[r²SCAN on HSE06 geometries] aluminum nitride AlN, yttrium–nitrogen complex (Y_Al–N_i), charge +1, spin 1, about C1 symmetry, nucleus: Al with 4 N at 1.81 to 1.86 Å, 1.81 Å from the atom with the most spin: ²⁷Al quadrupolar coupling constant = 11.4 MHz, net spin within the atom's Voronoi cell = 0.028 electrons
[r²SCAN on HSE06 geometries] α-Al2O3 in R-3c, interstitial Ru, charge +1, spin 1/2, about Ci symmetry, nucleus: Al with 6 O at 1.81 to 2.13 Å and 1 Ru at 2.24 Å, 2.24 Å from the atom with the most spin, mean of 2 alike: ²⁷Al quadrupolar coupling constant = -7.59 MHz, net spin within the atom's Voronoi cell = -0.003 electrons